HISS predicts that ScNb2B4 (space group #71) has a mean density of states in a window of roughly ±0.2 eV centred on EF of 0.168 states/eV per atom.
DFT (PBEsol) gives a neutral Ga interstitial in Ga2AlPAs2 (space group #5) (48-atom cell, μi = μi(pure element)) (remark: doubtful) a formation energy of 2.67 eV.
HSE03 gives Zr4Ni4LiAg (space group #83) a mean density of states in a window of roughly ±0.4 eV centred on EF of 0.564 states/eV per atom.
DFT (PBEsol) gives a (11-20) slab of AuCu5Sn6 (space group #162) (10.8 Å thin film) a mean density of states in a window of roughly ±0.2 eV centred on EF of 0.414 states/eV per atom.
DFT-LDA gives the (10-10) surface of Y4Zn3Al (space group R-3m) (7.2 Å film) a vacuum work function of 2.86 eV.
rSCAN predicts that Sr2AgPdNi4Au4 (space group C2) (remark: doubtful: it includes the strain energy of another functional's geometry) has an E_mix (ref. Sr2AgPdAu8 and Sr2AgPdNi8, both P-6m2) of 7.697 meV/atom.
SevenNet-l3i5 (machine-learned potential) gives a (11-20) slab of PdSn (space group #194) (4.1 Å thin film) a γ_surf of 0.68 J m-2.
DFT-LDA gives Zr2Ti6Si7Ge (space group #8) a mean density of states in a window of roughly ±0.4 eV centred on EF of 0.409 states/eV per atom.
hybrid DFT (HSE06) predicts that Hf incorporated on the Ta sublattice in half-Heusler TaCoSn (site fraction 1/8) has a calculated largest Eg near the Fermi energy of 1.144 eV and a calculated highest occupied to lowest unoccupied eigenvalue gap of 0.000 eV.
DFT (r2SCAN) gives a neutral F vacancy defect in tavorite LiCoSO4F (32 atoms/cell) an average outward breathing displacement of the defect's nearest neighbours of 0.213 angstrom and a largest displacement of a host atom of 0.470 angstrom.
hybrid DFT (HSE06) gives the (101) surface of ZnAl2Se4 (space group I-42m) (9.7 Å film) a mean nearest-neighbour (NN) spacing of 2.338 angstrom, a vertical distance between the film's topmost and bottommost nuclei of 8.937 angstrom and a smallest interatomic separation of 2.255 angstrom.
r2SCAN+SOC predicts that a neutral B interstitial in WMoCu2Al8 (space group P312) (36-atom cell) has a mean density of states in a window of roughly ±0.4 eV centred on EF of 0.457 states/eV per atom.
r2SCAN+SOC gives a (1 0 0) slab of KAuBr3 (space group #12) (21.5 Å thin film) (remark: doubtful: it includes the strain energy of another functional's geometry) a γ_surf of 0.16 J m-2.
TM predicts that B substituting for C (5-fold site) in CaC2-III (space group C2/m) (1 in 16) (remark: doubtful: it includes the strain energy of another functional's geometry) has a ΔE_sub of 2.63 eV.
DFT (PBEsol) gives a (11-20) slab of LaCo2 (space group #191) (5.8 Å thin film) a net spin moment of 0.76 μ_B/atom.
DFT (r2SCAN) predicts that N incorporated on the P sublattice in TaP (space group #109) (site fraction 1/18) has a unit cell dimension a of 3.298 angstrom, a mean distance between the dopant and its 6 nearest neighbours of 2.400 angstrom and a lattice volume change on a per-atom basis of -1.705 %.